DFT results

RuAl (space group Pm-3m), randomly placed P atoms on Al sites, 2.8 per 100 lattice sites, or 6% of the Al sites
functional: GGA-PBEsol
root-mean-square displacement of atoms from their ideal lattice positions: 0.06 Å
maximum principal strain relative to the perfect crystal at equal volume, in any cell, ±2 percentage points: 0.2 %

aluminium antimonide (space group F-43m), in shear on (111) along [1-10], other stresses relaxed
functional: GGA-PBEsol
true (Cauchy) shear stress when sheared by 1.4%: 0.33 GPa
true (Cauchy) shear stress when sheared by 3.5%: 0.82 GPa
true (Cauchy) shear stress when sheared by 7%: 1.61 GPa
true (Cauchy) shear stress when sheared by 10.5%: 2.33 GPa
true (Cauchy) shear stress when sheared by 14%: 2.95 GPa
true (Cauchy) shear stress when sheared by 17.5%: 3.43 GPa

C on O's site with added F near the interface of amorphous HfO2 on amorphous InGaZnO4, 3.1 Å into the amorphous InGaZnO4 from interface 1
functional: HISS
remark: one site in one model; includes a wider rearrangement of the stack; its depth differs with its charge; not checked against measurements
detachment energy of fluorine as a free atom, with the charge state staying at +3: 3.28 eV

α-cristobalite SiO2(101) with a single-silanol density of 4.9 nm⁻², band of the Si-O stretch of OH bonded to Si and Y (one mode per cell) at the reacting site after the step Y-O-H* + HfCl4 → Y-O-HfCl3* + HCl (earlier: YCp3 binds at O-H and loses Cp as CpH, then H2O replaces the grafted group's Cp with OH, releasing CpH (twice)), 1.6 nm² cell
functional: rev-vdW-DF2
remark: such values missed their lab check in r2SCAN+rVV10; one OH had gained or lost an atom beforehand, which the equation doesn't show; the product may have lower forms
wave number (harmonic): 866 1/cm

hydroxylated monoclinic HfO2(-111), with 2.3 terminal OH, 2.3 bridging OH and 2.3 H2O per nm², one impact of a neutral 25 eV Ar atom, incident along the normal, on a line that passes 1.16 Å from H 0.2 Å above the top and 1.18 Å from O 0.3 Å below the top, slab at 0 K
functional: r²SCAN molecular dynamics
remark: not checked against measurements; the total energy wasn't well conserved; one trajectory, not a mean
final kinetic energy of the scattered Ar atom: 7.17 eV
Ar energy retention on reflection: 28.7 %

otherwise H-saturated Ge(110), reaction BCl3(g) → BCl2* + Cl* (dissociative adsorption) at two bonded surface atoms (bare Ge and bare Ge), 1.36 nm² cell
functional: HSE06-D3(BJ)//r²SCAN+rVV10 with a ωB97M-V cluster correction
remark: not checked against measurements
adsorption energy prior to reaction, negative for binding: -0.46 eV
reaction energy from separated reactants to product: -1.62 eV

wurtzite zinc(II) oxide (space group P6_3mc), As(O), net spin 1 μB at charge +4 and 0 μB at charge +3
functional: r²SCAN
remark: it has rearranged away from the named sites; one charge is never the lowest (negative U); the same atoms are lower as another defect; an unsure charge correction; one charge would lose its carrier to a band; from an extrapolated curve; such values missed their lab check
Franck–Condon shift d_FC in charge state +4, from the geometry of charge state +3: 0.73 eV
Huang-Rhys parameter for charge state +4, from the relaxed geometry of charge state +3: 31

bcc W Σ3 (112)[1-10] coherent twin boundary with Mo at the boundary, substituting for W, 8.13 solute atoms per nm²
functional: LAK + Landauer transport
remark: the same calculation in r2SCAN missed its lab check on pure metals' clean boundaries; the functionals differ widely on the added resistance; may not be converged
solute-induced increase in specific grain boundary resistance: 0.040 fΩ m²
areal resistance: 1.15 fΩ m²
⟨R⟩, average electron reflection probability: 45.6 %
Landauer conductance per unit cross-sectional area: 0.3977 ×10¹⁵ S/m²

amorphous In-Zn oxide (In:Zn = 1:2), O atom (bonded to 1 In and 2 Zn; to 2 In and 2 Zn without the defect; 1.74 Å from the defect) at interstitial H (charge -1; as a hydroxyl; nearest metals Zn at 2.3 Å, Zn at 2.4 Å, In at 2.8 Å, Zn at 3.0 Å and In at 3.0 Å)
functional: r²SCAN
remark: such values missed their lab check; a learned potential made the glass; it may ionize in a larger cell; metals trap two of the electrons, and in HSE06 such forms are almost never as stable as charge +1
¹⁷O quadrupole coupling C_Q (eQV_zz/h): -1.54 MHz
EFG tensor asymmetry: 0.41

rhombohedral perovskite lanthanum aluminum oxide, Co(Al), net spin 1 μB at charge +1 and 0 μB at charge 0
functional: r²SCAN
remark: such energies were too low in their lab check
photon energy of vertical emission on electron capture at charge +1, if radiative: 3.00 eV
vertical optical transition energy for hole ionization at q = +1: 1.39 eV

TaAl3 (space group I4/mmm), D022 structure, in tension along [100], other stresses relaxed
functional: RPBE
true stress at 1% tensile strain: 2.00 GPa
true stress at 2.5% tensile strain: 4.91 GPa
true stress at 5% tensile strain: 9.48 GPa
true stress at 7.5% tensile strain: 13.5 GPa
true stress at 10% tensile strain: 16.8 GPa
true stress at 12.5% tensile strain: 19.1 GPa

4H-carborundum, Mg(Si)-Ga(Si) pair, 4H polytype, charge -1, spin 1, on the hexagonal site of Si and the quasi-cubic site of Si, about C1 symmetry, nucleus: Si with 4 C at 1.85 to 1.89 Å, 3.76 Å from the atom with the most spin
functional: HSE06
remark: the ground state is unsure; the isotropic part lacks core polarization
smallest-magnitude principal value of the ²⁹Si hyperfine tensor: 14.3 MHz
²⁹Si principal hyperfine coupling constant (intermediate in magnitude): 15.0 MHz
largest-magnitude principal value of the ²⁹Si hyperfine tensor: 15.6 MHz

amorphous gallium-zinc oxide (1:1 Ga:Zn), O atom (bonded to 1 Ga and 2 Zn; 2.68 Å from the defect) at interstitial H (charge -1; as H on metal; nearest metals Zn at 1.7 Å, Zn at 1.8 Å, Ga at 3.0 Å, Ga at 3.1 Å and Ga at 3.1 Å)
functional: r²SCAN
remark: not checked against measurements; a learned potential made the glass; usually not the lowest form at this charge; without the cell's charged background, about 0.2 eV higher per unit of positive charge; with the core hole its sign may differ
O 1s binding energy shift without final-state effects, relative to the O average in the defect-free film: -0.71 eV
initial-state contribution to the O 1s binding energy shift, referenced to the same atom with no defect present: -0.37 eV

adsorbate-free MgO(100), ordered monolayer of the carboxylic acid C9H18O2 (R-COOH → RCOO* + H*, R = octyl, H* on a surface anion)
functional: r²SCAN+rVV10 on rev-vdW-DF2 geometries
remark: not checked against measurements; a small difference, which magnifies errors
ΔE per added molecule (3.25 → 3.79 molecules/nm², ΔE < 0 favorable): -2.3 eV
ΔE per added molecule (3.79 → 4.55 molecules/nm², ΔE < 0 favorable): -2.6 eV

the reaction CHOH* → CH* + OH* on Ir(111) precovered with 5.8 CH3C per nm², 1.03 nm² cell
functional: harmonic transition-state theory on RPBE//rev-vdW-DF2
base-10 logarithm of the forward reaction rate constant in s⁻¹ at 200 °C: 5.6
base-10 logarithm of the forward reaction rate constant in s⁻¹ at 300 °C: 6.9
base-10 logarithm of the forward reaction rate constant in s⁻¹ at 400 °C: 7.8
log₁₀(k_−1/s⁻¹), reverse step, per site with θ = 1 for each reacting adsorbate, T = 300 °C: 5.8

Ru(acac)(CO)2* → Ru(acac)(CO)* + CO* on the Ru(0001) surface, acac: acetylacetonate
functional: harmonic transition-state theory on RPBE//rev-vdW-DF2
remark: a ligand is bound by another atom than usual
base-10 logarithm of the forward reaction rate constant in s⁻¹ at 200 °C: 13.0
base-10 logarithm of the forward reaction rate constant in s⁻¹ at 300 °C: 13.1
base-10 logarithm of the forward reaction rate constant in s⁻¹ at 400 °C: 13.1

clean AlN(11-20), reaction Si2H6(g) → SiH3* + SiH3* (dissociative adsorption; SiH3 goes to the N atom and SiH3 to the Al atom) at two bonded surface atoms (bare Al and bare N), 1.07 nm² cell
functional: rev-vdW-DF2//r²SCAN+rVV10
remark: r2SCAN+rVV10 missed its lab check on barriers; a higher saddle may lie on the way
activation energy from the adsorbed state: 0.43 eV
saddle-point energy relative to the reactant asymptote: -1.19 eV
ΔE‡_rev: 0.96 eV

gaseous VO(N(CH3)2)Cl2
functional: ωB97X-D3(BJ)
permanent dipole moment: 4.99 D

elementary step CH3C(CH2)N* → CH3C(CH)N* + H* on the Al/Cu-terminated θ-CuAl2(101) surface
functional: r²SCAN+rVV10//rev-vdW-DF2
remark: not checked against measurements; the surface itself rearranges
reaction energy at infinite separation of the adsorbed species: -0.16 eV

dissociation of SiBr2Cl* into SiBr2* and Cl* on the Si-terminated HfSi(210) surface (lattice parameters b < c < a)
functional: optB88-vdW//rev-vdW-DF2
remark: not checked against measurements
reaction energy at infinite separation of the adsorbed species: -0.40 eV

AlP (space group F-43m) doped with 7.6×10²⁰ cm⁻³ Ge occupying 3.12% of the P sublattice, periodic array of neutral dopants, at the undoped r2SCAN lattice, site symmetry -43m, no spin-orbit coupling
functional: HSE06 on r²SCAN geometries
remark: not checked against measurements; another form is close in energy, and other methods may prefer it; its carriers are neither clearly free nor bound; the valence band edge is ill-defined
calculated centroid of the lowest minority-spin in-gap impurity band above the VBM: 0.08 eV
calculated onset of the lowest minority-spin impurity band in the gap relative to E_VBM: 0.05 eV
calculated upper edge of the lowest minority-spin in-gap impurity band above the VBM: 0.53 eV
degree of occupation of the lowest minority-spin impurity band in the forbidden gap: 100 %
Ge site-projected fraction of the lowest minority-channel impurity band in the gap: 36 %
site-projected weight on the neighbors of Ge (lowest in-gap impurity band, minority spin): 20 %

aqueous cleavage of the Hf-N bond of Hf(NH2)3-NHHf(NH2)3 (a cluster model of a nitrogen-rich nitride of Hf) by H2O2 (keeping its O-O bond), 3 further explicit waters, etchant at 1 mol/L, a path on which the metal first binds the new group
functional: ωB97M-V/SMD//B3LYP-D4
remark: this method missed its lab check; rough, as its top isn't a saddle; the metal has fewer neighbors than in many solids, so may react far more easily than its film; the metal may hold too few waters; ωB97M-V's barriers on metals are below measured ones; forms with a further bridge, which can be much lower, were left out
ΔE‡_elec(gas) contribution to ΔG‡ (25 °C): 83.2 kJ/mol
solvation part of ΔG_act (continuum model, T = 25 °C): -29.7 kJ/mol
zero-point energy contribution to the Gibbs free energy of activation at 25 °C: 1.0 kJ/mol
thermal enthalpy correction to ΔG‡ (excluding ZPE) at 25 °C: -0.3 kJ/mol
entropy correction (-TΔS) to the Gibbs activation energy at 25 °C: -1.7 kJ/mol

Cl_Cu substitution at the metastable configuration of the coincidence-site-lattice interface between Al-terminated θ-CuAl2(001) and Ta-terminated WC-type TaN(0001), one solute atom per 1.08 nm², matched at 3:15 surface cells, rotated by 15°, TaN strained by 0.1% and -3.7%
functional: GGA-PBEsol
remark: the same calculation in r2SCAN missed its lab check; an idealized interface, with no sites tried inside the TaN; the clean interface may be only metastable; may depend strongly on the coverage; the fracture surfaces are metastable; the conductor would break within itself first
Rice-Wang ΔW_sep per solute, solute retained on the cleaved CuAl2 surface (< 0 embrittling): -3.24 eV

an O vacancy holding one H in amorphous In2O3 (in cells of 150 atoms)
functional: DD-PBE0
remark: a learned potential made the glass; not checked against measurements; in r2SCAN it would probably ionise first at most sites
standard deviation of the minimum single-jump activation energy across sites (H hopping among metals, charge +1): 0.54 eV